Calculated properties

Sc2V3O8 (space group C2/m); DFT (PBEsol); cell volume per atom 10.6 Å³/atom
monoclinic AlFeMnB2 (space group C2/m); r2SCAN meta-GGA; net spin moment 0.48 μB per atom
AgBC4N4 (space group P-43m); DD-r2SCANH; computed maximum bandgap in the neighbourhood of the Fermi energy 8.806 eV; computed E_gap (HOMO-LUMO) 8.806 eV
cubic SnZnCoRh (space group F-43m), (110)-oriented surface, film 4.3 angstroms in thickness; HISS; computed bandgap energy 0.00 eV
RuPtNi3Al5 (space group P4mm), (110) surface, 4.2 Å film; r2SCAN meta-GGA; surface energy σ 1.84 J/m2
tetragonal Al2Ca3O6 (space group I4/mmm), (101)-oriented surface, film 7.2 angstroms in thickness; HISS (remark: doubtful: it includes the strain energy of another functional's geometry); surface energy σ 1.04 J/m2
cubic Zn7V (space group Fm-3m), neutral Zn-on-vanadium antisite, 32-atom supercell; HISS; electronic DOS in a window of about ±0.4 eV centered on the Fermi energy 0.253 states/eV per atom; spin polarization near the Fermi level -15.85 %; largest atomic spin magnetic moment 2.755 Bohr magnetons
monoclinic SbS2 (space group C2/m); MACE-MPA-0 (machine-learned potential) (remark: doubtful: it includes the strain energy of another functional's geometry); E_f -0.16 eV/atom